Computed values

Q: What does r2SCAN+rVV10 give for a C atom (in C9H21O3Ti; bonded to 3 H and C; one of 6 alike) of reacted Ti(OiPr)4 (split into C9H21O3Ti (on O and Zr) and C3H7O (on Zr)) on bare monoclinic ZrO2(-111) (coverage 0.56 per nm²) (remark: other products may be lower)?
A: The r(C-H) is 1.09 angstrom, the d_C-C is 1.52 angstrom and the perpendicular height above the outermost heavy atom of the adsorbate-free substrate is 2.8 angstrom.

Q: What does LAK on r2SCAN geometries give for a Zn atom (with a share of the trapped electrons; neighbours O at 1.97, 1.98 and 2.09 Å; nearest metal Zn at 2.59 Å; 1.48 Å from the defect) at an O vacancy with one H 2.3 Å away (charge -1; as H on metal; the missing O was bonded to 1 In and 4 Zn; the metals nearest to the vacant site are Zn at 1.5 Å, Zn at 1.7 Å, Zn at 2.0 Å, Zn at 2.4 Å and In at 2.4 Å) in amorphous In-Zn oxide (In:Zn = 1:5) (remark: such values missed their lab check; a learned potential made the glass; it may ionize in a larger cell; metals trap two of the electrons, and in HSE06 such forms are almost never as stable as charge +1)?
A: The C_Q(⁶⁷Zn) is 14.8 MHz and the ηQ is 0.22.

Q: What does r2SCAN on HSE06 geometries give for the As_Si–Ga_Si pair in α-quartz O2Si (#154) (charge -1, spin 1/2, about C1 symmetry, nucleus: As with 4 O at 1.69 to 1.88 Å, part of the defect and with the most spin) (remark: this charge is never the stable one)?
A: The ⁷⁵As nuclear quadrupole coupling constant is -127 MHz and the integrated spin magnetization in the atom's Voronoi volume is 0.374 electrons.

Q: What does B3LYP-D4/C-PCM give for the second transition state in the aqueous cleavage of the Si-O bond of Si(OH)3-OSO2OH (a cluster model of SiO2 in sulfuric acid) by H2PO4⁻ (3 further explicit waters, etchant at 1 mol/L, associative path; at this point: Si-O breaks)?
A: The r(Si–O_leaving) is 2.145 angstrom and the unsigned wavenumber of the imaginary mode is 116 cm-1.

Task: estimate the rev-vdW-DF2 result for the reaction Si2H6* → SiH3SiH2* + H* on Si-terminated CoSi2(111) precovered with 9.9 Cl per nm² (1.12 nm² cell) (remark: this method missed its lab check on clean surfaces' barriers; the surface itself rearranges; the layer has a lower arrangement that the search missed; the layer rearranges into a higher form than its reference, and a lower one may exist; may include a further rebuilding of the surface; a lower path may have been missed).
Answer: Ea from the adsorbed reactant 1.83 eV

Q: What does PBEsol on r2SCAN+rVV10 geometries give for a free-standing (001) film of 6 cation layers cut from α-PbO2-type (Pbcn) TiO2 (indexed on a 4.5 × 5.5 × 4.9 Å cell, 2×1 cell, with 2 HF taken up on each face per 50 Å² cell) (remark: not checked against measurements; sensitive to the arrangement of H)?
A: The absolute value of the vacuum-level discontinuity across the film is 0.00 eV.

Task: estimate the ωB97M-V/C-PCM//B3LYP-D4 result for the Si(NH2)2(OH)-NHSiH3 + H3PO4 reaction in water (Si–N bond breaking, silicon nitride cluster model) (4 additional explicit water molecules, 1 M etchant, associative mechanism) (remark: this method missed its lab check).
Answer: free energy of the pre-reaction complex with respect to the isolated reactants at 25 °C 6.9 kJ/mol, relative free energy ΔG of the adduct IM1 at 25 °C (separated reactants taken as zero) -33.3 kJ/mol, ΔG(separated reactants → TS2) at 25 °C with 3 H transfers in TS2 -5.3 kJ/mol, Gibbs free energy of the second intermediate (adduct) relative to the separated reactants at 25 °C -52.6 kJ/mol, TS3 free energy referenced to the free reactants (Si-O bond making, 25 °C) -18.4 kJ/mol and free energy of adduct intermediate IM3 with respect to the isolated reactants at 25 °C -19.0 kJ/mol

Task: estimate the r2SCAN meta-GGA result for Pd (#225) (under [111] uniaxial tensile stress) (remark: a lower, probably false magnetic state was set aside; past the first instability in r2SCAN).
Answer: transverse strain along [1-10] at 22.5% tensile strain -3.8 %, transverse strain along [1-10] at 25% tensile strain -4.0 %, transverse strain along [1-10] at 27.5% tensile strain -4.1 %, transverse strain along [1-10] at 30% tensile strain -4.2 %, transverse strain along [1-10] at 32.5% tensile strain -4.3 % and transverse strain along [1-10] at 35% tensile strain -4.4 %

Q: What does B3LYP-D4/C-PCM give for aqueous hydrolysis of the Si-O bond of SiF2-O in the ring SiF2O(SiH2O) (a cluster model of strained SiO2), assisted by H3PO4 (3 additional explicit water molecules, 1 M etchant, associative mechanism) (remark: this method missed its lab check; rough, as its top isn't a saddle)?
A: The Gibbs free energy increase at 25 °C between the two points that define the ωB97M-V barrier is 21.6 kJ/mol.

Q: What does r2SCAN meta-GGA give for an O atom (bonded to 4 In; 3.57 Å from the defect) at an O vacancy holding one H (charge +1; as H on metal; the missing O was bonded to 4 In; nearest metals In at 2.0 Å, In at 2.5 Å, In at 2.6 Å, In at 3.4 Å and In at 4.2 Å) in amorphous oxide with a metal composition of In:Ga:Zn = 10:1:1 (remark: such values missed their lab check; a learned potential made the glass)?
A: The nuclear quadrupole coupling constant C_Q of ¹⁷O is -1.86 MHz and the ηQ is 0.84.

Q: What does RPBE give for an isolated Pt adatom at the A step of stepped Co(0001) (square microfacet) (remark: the same calculation in r2SCAN+rVV10 missed its lab check on barriers)?
A: The migration barrier on the upper terrace, by hopping is 0.161 eV, the diffusion barrier for hopping along the lower step edge is 0.525 eV, the barrier for adatom descent by rolling over the step edge, from the upper-edge site is 0.680 eV, the Schwoebel barrier for hopping over the step edge (descent saddle less terrace saddle) is 0.327 eV and the EES (exchange), descent saddle relative to terrace saddle is -0.049 eV.

Task: estimate the BEEF-vdW on rev-vdW-DF2 geometries result for an ordered monolayer of the amine C12H27N (R-NH2 → RNH2*, R = dodecyl) on bare Ag(111) substrate (4.63 molecules/nm², 1 per cell) (remark: not checked against measurements).
Answer: reaction energy per molecule relative to the uncoated surface and gas-phase molecules (negative = favorable) -0.92 eV and work function of the bare surface 4.65 eV

Task: estimate the DFT (PBEsol) result for a single W adatom on monolayer WSe2 under 1.5% of biaxial tension (remark: the same calculation in r2SCAN+rVV10 missed its lab check on metal adatoms; a closer site of lower spin may have been missed; the adatom is metastable, as it's lower once it enters or rearranges the surface).
Answer: adatom adsorption energy, E_ads = E(slab+atom) − E(slab) − E(atom) -1.626 eV

Q: What does ωB97M-V//ωB97X-D3(BJ) give for gaseous Ru(CO)(PMe3) (name: carbonyl(trimethylphosphine)ruthenium)?
A: The P 3p character of the excess-electron orbital in the relaxed anion is 12 %, the C 2p character of the excess-electron orbital in the relaxed anion is 10 %, the C 2s character of the excess-electron orbital in the relaxed anion is 7 % and the portion of the geometry-optimised anion's extra-electron orbital falling outside the shells occupied in the free atoms is 14 %.

Task: estimate the HISS result for the Mg_Si–H_i pair in 4H-CSi (#186) (Si(k) site, total magnetization 1 μ_B (q = 0) and 0 μ_B (q = -1)) (remark: from an extrapolated curve; such barriers missed their lab check, and real ones can be far lower).
Answer: classical barrier to hole trapping by the defect in charge state -1, from configuration-coordinate curves 0.17 eV

Q: What does HSE06-D3(BJ)//r2SCAN+rVV10 with a ωB97M-V cluster correction give for the etch step (*N)2(*NH)SiH + HF(g) → (*N)2SiHF···*NH2 (HF adding across the Si-N back bond (to *NH)) on (0001)-oriented β-Si3N4 covered by NH2 and NH species at respective areal densities of 6.0 and 6.0 per nm² (1.50 nm² supercell) (remark: not checked against measurements)?
A: The adsorption energy E_ads before reaction (negative = exothermic) is -0.74 eV.